zinc-blende GaP in F-43m, interstitial H next to interstitial H, charge 0, D2d symmetry
functional: RPBE at r2SCAN's lattice
d(H–H) at the defect (64-site cell, 1 k-point): 0.755 angstrom